Simulation summary

formula & case & functional & remark & result \\
\hline
subsurface interstitial F under the Sc-terminated ScSi(010) surface & axes c < a < b, the most weakly bound atom of an adsorbed layer of 10.3 F atoms/nm² (6 per cell), with the others left on the surface, most stable site up to 2.15 Å deep & rev-vdW-DF2 & metastable, as a structure with another adatom moved lies lower & height h of F above the top atoms of the bare surface 0.19 angstrom; shortest d(F–Sc) 1.81 angstrom; nearest-neighbor F–F distance between this atom and the rest of the layer 2.73 angstrom; q_Bader(F) -0.71 e \\
TS for inward diffusion of F at Mo(111) & the most weakly bound atom of an adsorbed layer of 5.8 F atoms/nm² (3 per cell), with the others left on the surface, between its most stable site on the surface and that up to 2.15 Å deep & rev-vdW-DF2 & - & height h of F above the top atoms of the bare surface -1.42 angstrom; shortest d(F–Mo) 2.03 angstrom; nearest-neighbor F–F distance between this atom and the rest of the layer 3.76 angstrom; q_Bader(F) -0.80 e \\
atomic F on the Mo/Si-terminated tetragonal MoSi2(110) surface & the most weakly bound atom of an adsorbed layer of 5.6 F atoms/nm² (3 per cell), with the others left on the surface, most stable site & rev-vdW-DF2 & - & height h of F above the top atoms of the bare surface 1.93 angstrom; shortest d(F–Si) 1.68 angstrom; nearest-neighbor F–F distance between this atom and the rest of the layer 4.54 angstrom; q_Bader(F) -0.85 e \\
F adatom on the Si-terminated ZrSi2(021) surface & axes c < a < b, the most weakly bound atom of an adsorbed layer of 9.8 F atoms/nm² (6 per cell), with the others left on the surface, most stable site & rev-vdW-DF2 & - & height h of F above the top atoms of the bare surface 0.67 angstrom; shortest d(F–Si) 1.73 angstrom; nearest-neighbor F–F distance between this atom and the rest of the layer 2.88 angstrom; q_Bader(F) -0.84 e \\